Compound, Space group, Case, Method, Remark, Result
Zn4Se2TeS, I-42m, "neutral Se vacancy, 32-atom cell, from the pure elements", DFT-PBEsol, -, E_form 3.45 eV
CoCuAl2, P4/mmm, "neutral Al vacancy, 32-atom cell, from the pure elements", DFT-PBEsol, -, E_form 2.32 eV
L12 CoPd3 (111) surface, -, d_slab = 4.5 Å, DFT-PBE, -, electron work function 5.11 eV
Si3C2Ge, I-4m2, -, PET-MAD-S 1.6 (machine-learned potential), -, lowest optical-branch frequency at the BZ center (negative for an imaginary mode) 163.1 cm^-1
CsRbCu2O4, Amm2, -, DFT-PBEsol, without LO-TO splitting, highest optical phonon frequency at Γ 660 cm^-1
WAsBr, P6_3mc, "nanosheet, thickness 1 layer", PET-MAD-S 1.6+D3(BJ) (machine-learned potential), -, cleavage energy Ecl 0.52 J/m²
Hf2ZrTiO8, Pm, "neutral oxygen vacancy defect (next to 1 Hf, 3 O and 2 Ti), simulation box of 24 atoms", RPBE, -, calculated largest eigenvalue gap in the neighborhood of the Fermi level 3.070 eV; calculated ε(lowest unoccupied) − ε(highest occupied) 0.461 eV
InGaSe2, Pm, -, PBE+D3(BJ), -, mean atomic volume 26.8 Å3/atom
IrCoCu2Al4, Cmm2, "neutral Co-on-Al antisite (site 2 of 3), 32-atom cell", DFT-PBEsol, -, mean outward NN displacement Δr around the defect -0.012 Å; largest displacement magnitude among host-lattice atoms 0.064 Å
HfSnS2Se2, Cm, "Cl substituting for Se (site 3 of 3), 25% Cl", DFT-PBEsol, -, lattice constant a 13.12 Å; cell length b 7.387 Å; unit-cell edge length c 7.328 Å; average distance from the dopant site to its 3 nearest neighbors 2.744 Å; volumetric strain based on volume per atom 1.930 %
CuAs2, Pnnm, "(100) surface, 4.7 Å film", DFT-PBE, -, average DOS within approximately ±0.2 eV of the Fermi level 0.698 states/eV per atom
C15 HfW2, Fd-3m, "Y substituting for Hf, 1 in 8", DFT-PBEsol, -, energy of substitution 1.17 eV
PdNi (10-10) surface, R-3m, d_slab = 3.9 Å, DFT-PBE, -, average DOS within approximately ±0.2 eV of the Fermi level 1.734 states/eV per atom; spin polarisation near the Fermi level -71.85 %; maximum site-projected spin moment 0.922 μ_B
ZrSiSe (100) surface, P4/nmm, d_slab = 7.2 Å, DFT-PBEsol, -, CBM depth below vacuum 4.60 eV
WMo3N4, P-3m1, "neutral nitrogen vacancy defect (next to 3 Mo and 3 W), simulation box of 32 atoms", DFT-PBE, -, average DOS within approximately ±0.4 eV of the Fermi level 0.416 states/eV per atom
Sn2PtSe6, P-3m1, "hafnium-for-tin substitution, site fraction 1/8", PBE+D3(BJ), doubtful, energy of substitution -2.52 eV